DFT results

When a Ga atom (bonded to 4 O; 2.92 Å from the defect) at interstitial H (charge -1; as H on metal; nearest metals Ga at 1.5 Å, Ga at 2.2 Å, Ga at 2.7 Å, Ga at 2.8 Å and Ga at 2.9 Å) in amorphous Ga2O3 is calculated with DFT-r2SCAN (remark: such values missed their lab check; a learned potential made the glass; usually not the lowest form at this charge), the ⁷¹Ga quadrupole coupling constant (C_Q) is 38.4 MHz and the asymmetry parameter of the nuclear quadrupole interaction is 0.57.
We ran LAK on r²SCAN geometries on a Ga atom (bonded to 4 O; 3.04 Å from the defect) at interstitial H (charge +1; as a hydroxyl; nearest metals Ga at 2.3 Å, In at 2.8 Å, Ga at 3.0 Å, Zn at 3.1 Å and Ga at 3.2 Å) in a-In–Ga–Zn–O with cation ratio In:Ga:Zn = 1:4:1 (remark: such values missed their lab check; a learned potential made the glass; includes a lasting rearrangement of the glass) and found that its ⁷¹Ga quadrupole coupling constant (C_Q) is 13.1 MHz.
We ran HSE06 on r²SCAN geometries on a Ga atom (bonded to 4 O at 1.80 to 1.89 Å) in amorphous In-Ga oxide (In:Ga = 1:5) (defect-free, quenched sample 7) (remark: such values missed their lab check; a learned potential made the glass; the sign means little, as η is near 1) and found that its ⁷¹Ga quadrupole coupling constant (C_Q) is 17.5 MHz.
We ran HSE06 on r²SCAN geometries on a Ga atom (bonded to 4 O; 2.80 Å from the defect) at an O vacancy (charge +2; the missing O was bonded to 1 In, 1 Ga and 1 Zn; nearest metals Zn at 2.7 Å, Zn at 2.7 Å, Ga at 2.8 Å, In at 3.1 Å and Ga at 3.6 Å) in a-In–Ga–Zn–O with cation ratio In:Ga:Zn = 2:1:2 (remark: such values missed their lab check; a learned potential made the glass; includes a lasting rearrangement of the glass; the sign means little, as η is near 1) and found that its ⁷¹Ga quadrupole coupling constant (C_Q) is -26.9 MHz.
When a Ga atom (bonded to 4 O; 3.78 Å from the defect) at an O vacancy (charge 0; the missing O was bonded to 1 Ga and 2 Zn; nearest metals Ga at 1.4 Å, Zn at 1.5 Å, Zn at 1.8 Å, Ga at 3.3 Å and Ga at 3.4 Å) in amorphous Ga-Zn oxide (Ga:Zn = 1:1) is calculated with LAK on r²SCAN geometries (remark: such values missed their lab check; a learned potential made the glass), the ⁷¹Ga quadrupole coupling constant (C_Q) is -16.4 MHz.
We ran HSE06 on r²SCAN geometries on a Ga atom (bonded to 4 O; to 5 O without the defect; 2.30 Å from the defect) at an O vacancy (charge 0; the missing O was bonded to 1 In, 2 Ga and 1 Zn; nearest metals In at 1.6 Å, Ga at 1.7 Å, Ga at 2.3 Å, Zn at 2.8 Å and Ga at 3.4 Å) in a-In–Ga–Zn–O with cation ratio In:Ga:Zn = 2:3:1 (remark: such values missed their lab check; a learned potential made the glass) and found that its ⁷¹Ga quadrupole coupling constant (C_Q) is -17.6 MHz.
When a Ga atom (with a share of the trapped electrons; neighbours O at 1.84, 1.97 and 1.98 Å; nearest metal Ga at 2.41 Å; 3.88 Å from the defect) at interstitial H (charge -1; as a hydroxyl; nearest metals Ga at 2.4 Å, Ga at 2.6 Å, Ga at 2.7 Å, Zn at 3.0 Å and Ga at 3.2 Å) in amorphous Ga-Zn oxide (Ga:Zn = 5:1) is calculated with DFT-r2SCAN (remark: such values missed their lab check; a learned potential made the glass; metals trap two of the electrons), the ⁷¹Ga quadrupole coupling constant (C_Q) is -32.2 MHz and the asymmetry parameter of the nuclear quadrupole interaction is 0.53.
We ran LAK on r²SCAN geometries on a Ga atom (bonded to 4 O; 2.72 Å from the defect) at an O vacancy holding one H (charge -1; as H on metal; the missing O was bonded to 2 Ga and 2 Zn; nearest metals Zn at 1.8 Å, Zn at 2.2 Å, Ga at 2.7 Å, Ga at 3.1 Å and Ga at 3.4 Å) in a-In–Ga–Zn–O with cation ratio In:Ga:Zn = 1:3:6 (remark: such values missed their lab check; a learned potential made the glass; it may ionize in a larger cell; metals trap two of the electrons, and in HSE06 such forms are almost never as stable as charge +1) and found that its ⁷¹Ga quadrupole coupling constant (C_Q) is -31.8 MHz.
We ran HSE06 on r²SCAN geometries on a Ga atom (bonded to 4 O; 2.95 Å from the defect) at an O vacancy holding two H (charge 0; as two H on metals; the missing O was bonded to 2 In and 1 Ga; nearest metals Ga at 1.7 Å, In at 2.2 Å, In at 2.2 Å, In at 3.6 Å and Ga at 3.7 Å) in In-Ga-O in the amorphous phase (In:Ga at. ratio 1:1) (remark: such values missed their lab check; a learned potential made the glass) and found that its ⁷¹Ga quadrupole coupling constant (C_Q) is 20.6 MHz.
We ran LAK on r²SCAN geometries on a Ga atom (with a share of the trapped electrons; neighbours O at 1.91, 1.96 and 1.99 Å; nearest metal Zn at 2.46 Å; 1.59 Å from the defect) at an O vacancy (charge 0; the missing O was bonded to 2 Ga and 1 Zn; nearest metals Ga at 1.6 Å, Zn at 1.8 Å, Ga at 2.3 Å, Ga at 2.5 Å and Zn at 3.4 Å) in amorphous Ga-Zn oxide (Ga:Zn = 2:1) (remark: such values missed their lab check; a learned potential made the glass) and found that its ⁷¹Ga quadrupole coupling constant (C_Q) is -21.8 MHz and its asymmetry parameter of the nuclear quadrupole interaction is 0.50.
When a Ga atom (neighbours O at 1.90, 1.90, 1.94 and 2.03 Å; H at 1.66 Å; nearest metal Ga at 2.82 Å; 1.66 Å from the defect) at an O vacancy holding one H (charge -1; as H on metal; the missing O was bonded to 2 Ga and 1 Zn; nearest metals Ga at 1.4 Å, Zn at 1.9 Å, Ga at 2.3 Å, Ga at 3.0 Å and Zn at 3.4 Å) in glassy InGaZnO₄ is calculated with HSE06 on r²SCAN geometries (remark: such values missed their lab check; a learned potential made the glass; it may ionize in a larger cell; metals trap two of the electrons, and in HSE06 such forms are almost never as stable as charge +1), the ⁷¹Ga quadrupole coupling constant (C_Q) is -22.6 MHz and the asymmetry parameter of the nuclear quadrupole interaction is 0.75.
When a Ga atom (bonded to 4 O at 1.79 to 2.01 Å) in In-Ga-O in the amorphous phase (In:Ga at. ratio 2:1) (quenched structure 3, no defects) is calculated with DFT-r2SCAN (remark: such values missed their lab check; a learned potential made the glass), the ⁷¹Ga quadrupole coupling constant (C_Q) is 28.8 MHz and the asymmetry parameter of the nuclear quadrupole interaction is 0.42.
When a Ga atom (bonded to 4 O; 3.80 Å from the defect) at interstitial H (charge -1; as a hydroxyl; nearest metals Zn at 2.5 Å, Ga at 2.5 Å, Zn at 2.6 Å, Zn at 2.7 Å and Zn at 3.0 Å) in Ga-Zn-O in the amorphous phase (Ga:Zn at. ratio 1:2) is calculated with DFT-r2SCAN (remark: such values missed their lab check; a learned potential made the glass; metals trap two of the electrons, and in HSE06 such forms are almost never as stable as charge +1; includes a lasting rearrangement of the glass), the ⁷¹Ga quadrupole coupling constant (C_Q) is 16.1 MHz and the asymmetry parameter of the nuclear quadrupole interaction is 0.57.
When a Ga atom (bonded to 4 O; 3.44 Å from the defect) at an O vacancy (charge +2; the missing O was bonded to 2 In and 1 Zn; nearest metals Zn at 2.4 Å, Zn at 2.6 Å, In at 2.7 Å, In at 3.0 Å and In at 3.1 Å) in a-In–Ga–Zn–O with cation ratio In:Ga:Zn = 2:1:3 is calculated with LAK on r²SCAN geometries (remark: such values missed their lab check; a learned potential made the glass), the ⁷¹Ga quadrupole coupling constant (C_Q) is 20.6 MHz.
When a Ga atom (bonded to 4 O; 3.08 Å from the defect) at an O vacancy holding two H (charge 0; as two H on metals; the missing O was bonded to 2 Ga and 2 Zn; nearest metals Zn at 1.9 Å, Ga at 2.0 Å, Ga at 2.1 Å, Zn at 2.4 Å and Zn at 3.4 Å) in a-In–Ga–Zn–O with cation ratio In:Ga:Zn = 1:3:2 is calculated with LAK on r²SCAN geometries (remark: such values missed their lab check; a learned potential made the glass), the ⁷¹Ga quadrupole coupling constant (C_Q) is 14.3 MHz.
When a Ga atom (bonded to 4 O; 3.03 Å from the defect) at interstitial H (charge -1; as a hydroxyl; nearest metals Zn at 2.5 Å, Zn at 2.5 Å, Zn at 2.6 Å, Zn at 2.6 Å and Zn at 2.9 Å) in Ga-Zn-O in the amorphous phase (Ga:Zn at. ratio 1:5) is calculated with HSE06 on r²SCAN geometries (remark: such values missed their lab check; a learned potential made the glass; it may ionize in a larger cell; metals trap two of the electrons, and in HSE06 such forms are almost never as stable as charge +1; includes a lasting rearrangement of the glass), the ⁷¹Ga quadrupole coupling constant (C_Q) is -16.8 MHz.